With HSE06 on r²SCAN geometries, we obtain for an O atom (neighbours Ga at 1.85 Å (which has 5 O), Zn at 2.07 Å (5 O), In at 2.12 Å (6 O); H at 2.16 Å; 2.16 Å from the defect) at interstitial H (charge 0; as H on metal; nearest metals Zn at 1.8 Å, Ga at 2.2 Å, Zn at 2.4 Å, Zn at 2.6 Å and Ga at 2.7 Å) in amorphous InGaZnO4 (cooled at 3 K/ps) (remark: a learned potential made the glass; this form is never the stable one in HSE06) an atomic s spin population ρ_s in the PAW sphere of 0.005 electrons and a p-projected spin density integrated over the atomic PAW sphere of 0.134 electrons.

With HSE06 on r²SCAN geometries, we obtain for a Zn atom (neighbours O at 1.94, 1.96, 1.97 and 2.31 Å; H at 1.69 Å; nearest metal Zn at 3.10 Å; 1.69 Å from the defect) at interstitial H (charge 0; as H on metal; nearest metals Zn at 1.7 Å, Zn at 2.6 Å, Ga at 2.9 Å, Ga at 3.2 Å and Zn at 3.3 Å) in amorphous In-Ga-Zn oxide (In:Ga:Zn = 1:2:1) (remark: a learned potential made the glass; the structure isn't a minimum in HSE06; this form is never the stable one in HSE06) an atomic s spin population ρ_s in the PAW sphere of 0.000 electrons, a p-projected spin density integrated over the atomic PAW sphere of 0.027 electrons and a d component of the site-projected spin magnetisation (PAW sphere) of 0.058 electrons.

Calculations on an In atom (neighbours O at 2.05, 2.12, 2.22 and 2.34 Å; nearest metal In at 3.24 Å; 3.77 Å from the defect) with the most spin in its sphere at an O vacancy holding one H (charge 0; as H on metal; the missing O was bonded to 3 In and 1 Zn; nearest metals Zn at 2.1 Å, In at 2.1 Å, In at 2.2 Å, In at 2.4 Å and In at 3.4 Å) in In-Zn-O in the amorphous phase (In:Zn at. ratio 5:1) with HSE06 on r²SCAN geometries (remark: a learned potential made the glass; it may ionize in a larger cell; this form is never the stable one in HSE06) yield an atomic s spin population ρ_s in the PAW sphere of 0.156 electrons, a p-projected spin density integrated over the atomic PAW sphere of 0.086 electrons and a d component of the site-projected spin magnetisation (PAW sphere) of 0.002 electrons.

With LAK on r²SCAN geometries, we obtain for a Ga atom (neighbours O at 1.82, 1.87, 1.92 and 1.98 Å; nearest metal Ga at 2.84 Å; 1.67 Å from the defect) at an O vacancy (charge +1; the missing O was bonded to 3 Ga; nearest metals Ga at 1.7 Å, Ga at 1.7 Å, Ga at 1.9 Å, Ga at 3.2 Å and Zn at 3.3 Å) in Ga-Zn-O in the amorphous phase (Ga:Zn at. ratio 5:1) (remark: a learned potential made the glass; this form is never the stable one in HSE06) an atomic s spin population ρ_s in the PAW sphere of 0.029 electrons, a p-projected spin density integrated over the atomic PAW sphere of 0.029 electrons and a d component of the site-projected spin magnetisation (PAW sphere) of 0.012 electrons.

Calculations on a Ga atom (neighbours O at 1.82, 1.83 and 1.92 Å; nearest metal Ga at 3.11 Å; 1.88 Å from the defect) with the most spin in its sphere at an O vacancy (charge +1; the missing O was bonded to 2 Ga and 1 Zn; nearest metals Ga at 1.9 Å, Ga at 1.9 Å, Ga at 3.5 Å, Ga at 3.6 Å and Zn at 3.6 Å) in Ga-Zn-O in the amorphous phase (Ga:Zn at. ratio 1:1) with LAK on r²SCAN geometries (remark: a learned potential made the glass; the structure isn't a minimum in HSE06; this form is never the stable one in HSE06) yield an atomic s spin population ρ_s in the PAW sphere of 0.079 electrons, a p-projected spin density integrated over the atomic PAW sphere of 0.092 electrons and a d component of the site-projected spin magnetisation (PAW sphere) of 0.007 electrons.

Calculations on a Zn atom (neighbours O at 1.92, 1.96, 1.97 and 2.06 Å; nearest metal Zn at 2.77 Å; 4.67 Å from the defect) at an O vacancy (charge +1; the missing O was bonded to 4 Zn; nearest metals Zn at 1.8 Å, Zn at 2.0 Å, Zn at 2.2 Å, Zn at 2.7 Å and Zn at 3.6 Å) in Ga-Zn-O in the amorphous phase (Ga:Zn at. ratio 1:5) with HSE06 on r²SCAN geometries (remark: a learned potential made the glass; this form is never the stable one in HSE06) yield an atomic s spin population ρ_s in the PAW sphere of 0.002 electrons, a p-projected spin density integrated over the atomic PAW sphere of 0.002 electrons and a d component of the site-projected spin magnetisation (PAW sphere) of 0.000 electrons.

With HSE06 on r²SCAN geometries, we obtain for a Zn atom (neighbours O at 1.91, 1.93 and 1.98 Å; nearest metal Zn at 2.87 Å; 3.93 Å from the defect) at an O vacancy holding one H (charge 0; as H on metal; the missing O was bonded to 1 Ga and 3 Zn; nearest metals Zn at 1.8 Å, Ga at 1.9 Å, Zn at 2.2 Å, Zn at 2.7 Å and Zn at 3.5 Å) in amorphous 1:3:6 indium-gallium-zinc oxide (remark: a learned potential made the glass; it may ionize in a larger cell; this form is never the stable one in HSE06) an atomic s spin population ρ_s in the PAW sphere of 0.017 electrons, a p-projected spin density integrated over the atomic PAW sphere of 0.017 electrons and a d component of the site-projected spin magnetisation (PAW sphere) of 0.009 electrons.

Calculations on an H atom (neighbours Ga at 1.58 Å (which has 3 O), Ga at 1.73 Å (5 O); nearest O at 2.46 and 2.48 Å) at an O vacancy holding one H (charge 0; as H on metal; the missing O was bonded to 3 Ga; nearest metals Ga at 2.2 Å, Ga at 2.4 Å, Ga at 2.6 Å, Ga at 3.1 Å and Ga at 3.3 Å) in amorphous Ga2O3 (a-Ga2O3) with HSE06 on r²SCAN geometries (remark: a learned potential made the glass; this form is never the stable one in HSE06) yield an atomic s spin population ρ_s in the PAW sphere of 0.002 electrons.

With DFT (r2SCAN), we obtain for a Zn atom (neighbours O at 1.94, 1.95 and 1.99 Å; nearest metal Ga at 2.94 Å; 1.75 Å from the defect) with the most spin in its sphere at an O vacancy (charge +1; the missing O was bonded to 1 In and 2 Zn; nearest metals Zn at 1.7 Å, Zn at 2.2 Å, In at 2.2 Å, Zn at 2.8 Å and In at 3.2 Å) in amorphous 1:1:2 indium-gallium-zinc oxide (remark: a learned potential made the glass; it may ionize in a larger cell; this form is never the stable one in HSE06) an atomic s spin population ρ_s in the PAW sphere of 0.062 electrons, a p-projected spin density integrated over the atomic PAW sphere of 0.046 electrons and a d component of the site-projected spin magnetisation (PAW sphere) of 0.001 electrons.

With DFT (r2SCAN), we obtain for a Zn atom (neighbours O at 1.86 and 1.89 Å; nearest metal Ga at 2.79 Å; 1.39 Å from the defect) at an O vacancy holding one H (charge 0; as H on metal; the missing O was bonded to 2 Ga and 1 Zn; nearest metals Zn at 1.4 Å, Ga at 1.9 Å, Ga at 2.3 Å, Zn at 3.1 Å and Zn at 3.7 Å) in amorphous In-Ga-Zn oxide (In:Ga:Zn = 1:3:2) (remark: a learned potential made the glass; this form is never the stable one in HSE06) an atomic s spin population ρ_s in the PAW sphere of 0.040 electrons, a p-projected spin density integrated over the atomic PAW sphere of 0.055 electrons and a d component of the site-projected spin magnetisation (PAW sphere) of 0.019 electrons.

Calculations on an H atom (neighbours Zn at 1.68 Å (which has 4 O), In at 2.39 Å (5 O); nearest O at 2.44 and 2.60 Å) with the most spin in its sphere at interstitial H (charge 0; as H on metal; nearest metals Zn at 1.7 Å, In at 2.4 Å, Zn at 2.8 Å, In at 2.9 Å and Zn at 3.1 Å) in In-Zn-O in the amorphous phase (In:Zn at. ratio 1:2) with HSE06 on r²SCAN geometries (remark: a learned potential made the glass; the structure isn't a minimum in HSE06; this form is never the stable one in HSE06) yield an atomic s spin population ρ_s in the PAW sphere of 0.224 electrons.

Calculations on an In atom (neighbours O at 2.12, 2.16, 2.19, 2.19, 2.32 and 2.37 Å; nearest metal Zn at 2.97 Å; 5.64 Å from the defect) at an O vacancy (charge +1; the missing O was bonded to 1 In, 1 Ga and 2 Zn; nearest metals Ga at 1.9 Å, Zn at 2.0 Å, Zn at 2.4 Å, In at 2.6 Å and In at 3.4 Å) in amorphous In-Ga-Zn oxide (In:Ga:Zn = 3:1:2) with HSE06 on r²SCAN geometries (remark: a learned potential made the glass; this form is never the stable one in HSE06) yield an atomic s spin population ρ_s in the PAW sphere of 0.002 electrons, a p-projected spin density integrated over the atomic PAW sphere of 0.001 electrons and a d component of the site-projected spin magnetisation (PAW sphere) of 0.001 electrons.